Calculated properties

| formula | space group | theory | exfoliation energy [meV/Å²] |
|---|---|---|---|
| Zr₆TeS₁₇ | Pm | r²SCAN+rVV10 | 19.8 |